Within r²SCAN on r²SCAN+rVV10 geometries, an N atom (in a molecule with no bond to the surface; bonded to 2 H and C; accepting an H bond from O) of intact adsorbed (3-aminopropyl)triethoxysilane on amorphous SiO₂ surface with OH at an areal density of 4.1 nm⁻² (adsorbate coverage of 0.69 per nm²) (remark: one small patch, and a learned potential made the glass; the surface is metastable, as it has a lower form) is found to have a N Bader charge (ground state) of -1.22 e, a q_Bader(N) with the core hole (hole charge included) of -1.26 e and a Bader electron gain ΔN of the adsorbate in response to core ionization (overestimates the transferred charge) of 0.12. Within r²SCAN, the Al–H complex (Al_{Si}–Hᵢ) in beta-trisilicon tetranitride (charge 0, atom: N with 1 H at 1.06 Å, 2 Si at 1.78 Å and 1 Al at 1.92 Å, 1.1 Å from the defect) is found to have a net Bader charge on N in the ground state of -2.12 e and a Bader charge difference Δq of N (defective minus pristine crystal) of 0.19 e. An N atom (in C6H16NSi; bonded to 2 C and Si) of reacted SiH3(NiPr2) (split into C6H16NSi (on O) and H (on Hf)) on bare (1̄11) surface of monoclinic HfO₂ (adsorbate coverage of 0.76 per nm²) was studied in r²SCAN on r²SCAN+rVV10 geometries (remark: other products may be lower), where its N Bader charge (ground state) equals -1.54 e, its q_Bader(N) with the core hole (hole charge included) equals -1.33 e and its Bader electron gain ΔN of the adsorbate in response to core ionization (overestimates the transferred charge) equals 0.15. A surface N atom (bonded to 3 Ga, and to C of the adsorbate; level with the adsorbate-free surface's top heavy atom) beside intact adsorbed acetic acid on clean GaN(101̄0) (adsorbate coverage of 1.01 per nm²) was studied in r²SCAN on r²SCAN+rVV10 geometries (remark: at best metastable, as a reacted form is lower), where its N Bader charge (ground state) equals -1.43 e and its q_Bader(N) with the core hole (hole charge included) equals -1.25 e.